At the r2SCAN+rVV10 level, polar orthorhombic (Pca21) ZrO2 with Ca on 6.25% of the cation sites and Ta on 12.5% of the cation sites (stress-free, one quasi-random Zr26Ta4Ca2O64 cell, uniform polarization reversal with oxygen crossing the cation planes, through Pbcm) (remark: this method missed its lab check; real films switch at far lower fields) shows an intrinsic coercive field for forward switching, from the steepest slope of the energy path of 14.3 MV/cm and an intrinsic coercive field for backward switching, from the steepest slope of the energy path of 17.0 MV/cm.
At the r2SCAN+rVV10 level, Pca2₁ HfO2 with Al on 6.25% and V on 6.25% of the cation sites (zero stress, single Hf28Al2V2O64 SQS cell, homogeneous polarization switching with polar and spacer layers interchanged) (remark: this method missed its lab check; real films switch at far lower fields) shows an intrinsic coercive field for forward switching, from the steepest slope of the energy path of 6.4 MV/cm and an intrinsic coercive field for backward switching, from the steepest slope of the energy path of 7.1 MV/cm.
According to r²SCAN, polar orthorhombic HfO2 (space group 29) with a cation-site Ce fraction of 6.25% (+3% biaxially strained (001) film, disorder represented by a single Hf30Ce2O64 SQS, concerted polarization flip via Pbcm as the oxygens pass between cations from one side of their plane to the other) (remark: the same calculation in r2SCAN+rVV10 missed its lab check; real films switch at far lower fields) has an intrinsic coercive field for forward switching, from the steepest slope of the energy path of 17.3 MV/cm and an intrinsic coercive field for backward switching, from the steepest slope of the energy path of 17.3 MV/cm.
At the GGA-PBEsol level, Hf0.5Zr0.5O2:Se in the polar Pca21 orthorhombic phase, 3.12% anion-site substitution (no applied stress, one quasirandom Hf16Zr16O62Se2 supercell, single-domain homogeneous reversal by way of the T phase (P4_2/nmc)) (remark: the same calculation in r2SCAN+rVV10 missed its lab check; the tetragonal structure is distorted; real films switch at far lower fields) shows an intrinsic coercive field for forward switching, from the steepest slope of the energy path of 15.7 MV/cm and an intrinsic coercive field for backward switching, from the steepest slope of the energy path of 13.6 MV/cm.
At the DFT-LDA level, wz-ZnO:Na,Sc with 8.33% Na and 8.33% Sc as percentages of all cation sites (zero stress, single Zn40Na4Sc4O48 SQS, homogeneous polarization switching via the nonpolar h-BN-like phase) (remark: the same calculation in r2SCAN+rVV10 missed its lab check; real films switch at far lower fields) shows an intrinsic coercive field for forward switching, from the steepest slope of the energy path of 11.4 MV/cm and an intrinsic coercive field for backward switching, from the steepest slope of the energy path of 9.3 MV/cm.
According to r2SCAN+rVV10, Pca2₁ ZrO2 with Mg on 3.12% and Nb on 6.25% of the cation sites (σ = 0, Zr29Nb2MgO64 SQS (one configuration), homogeneous P reversal through Pbcm, O anions traversing the metal planes) (remark: this method missed its lab check; real films switch at far lower fields) has an intrinsic coercive field for forward switching, from the steepest slope of the energy path of 13.2 MV/cm and an intrinsic coercive field for backward switching, from the steepest slope of the energy path of 13.3 MV/cm.
According to r2SCAN+rVV10, polar orthorhombic (Pca21) Hf0.25Zr0.75O2 with Si on 3.12% of the cation sites (stress-free, one quasi-random Zr24Hf7SiO64 cell, uniform polarization reversal with oxygen crossing the cation planes, through Pbcm) (remark: this method missed its lab check; real films switch at far lower fields) has an intrinsic coercive field for forward switching, from the steepest slope of the energy path of 16.9 MV/cm and an intrinsic coercive field for backward switching, from the steepest slope of the energy path of 17.5 MV/cm.
At the r2SCAN+rVV10 level, wz-GaN:Be,Ge with 25% Be and 25% Ge as percentages of all cation sites (zero stress, single Ga24Be12Ge12N48 SQS, homogeneous polarization switching via the nonpolar h-BN-like phase) (remark: this method missed its lab check; real films switch at far lower fields) shows an intrinsic coercive field for forward switching, from the steepest slope of the energy path of 38.8 MV/cm and an intrinsic coercive field for backward switching, from the steepest slope of the energy path of 39.5 MV/cm.
According to GGA-PBEsol, vacancy-compensated Gd-doped Pca2₁ HfO2, Gd on 6.25% of cation sites and vacancies on 1.56% of O sites (biaxially strained (+1%) (001) film, single Hf30Gd2O63 SQS, coherent polarization reversal through the tetragonal structure) (remark: the same calculation in r2SCAN+rVV10 missed its lab check; the tetragonal structure is no minimum here, so the path may pass by others; real films switch at far lower fields) has an intrinsic coercive field for forward switching, from the steepest slope of the energy path of 13.4 MV/cm and an intrinsic coercive field for backward switching, from the steepest slope of the energy path of 11.7 MV/cm.
At the DFT-LDA level, polar orthorhombic (Pca21) Hf0.25Zr0.75O2 with Ga on 12.5% of the cation sites and compensating vacancies on 3.12% of the O sites (stress-free, one quasi-random Zr21Hf7Ga4O62 cell, uniform polarization reversal with oxygen crossing the cation planes, through Pbcm) (remark: the same calculation in r2SCAN+rVV10 missed its lab check; the polar phase is strongly distorted; includes an atom's hop to another site; real films switch at far lower fields) shows an intrinsic coercive field for forward switching, from the steepest slope of the energy path of 16.8 MV/cm and an intrinsic coercive field for backward switching, from the steepest slope of the energy path of 13.5 MV/cm.
According to DFT-LDA, vacancy-compensated Er-doped Pca2₁ Hf0.5Zr0.5O2, Er on 6.25% of cation sites and vacancies on 1.56% of O sites (biaxially strained (0%) (111) film, single Hf15Zr15Er2O63 SQS, coherent polarization reversal through the tetragonal structure) (remark: the same calculation in r2SCAN+rVV10 missed its lab check; real films switch at far lower fields) has an intrinsic coercive field for forward switching, from the steepest slope of the energy path of 9.6 MV/cm and an intrinsic coercive field for backward switching, from the steepest slope of the energy path of 8.9 MV/cm.
At the DFT-LDA level, vacancy-compensated Eu-doped Pca2₁ HfO2, Eu on 12.5% of cation sites and vacancies on 3.12% of O sites (σ = 0, Hf28Eu4O62 SQS (one configuration), homogeneous P reversal through Pbcm, O anions traversing the metal planes) (remark: the same calculation in r2SCAN+rVV10 missed its lab check; real films switch at far lower fields) shows an intrinsic coercive field for forward switching, from the steepest slope of the energy path of 22.1 MV/cm and an intrinsic coercive field for backward switching, from the steepest slope of the energy path of 29.4 MV/cm.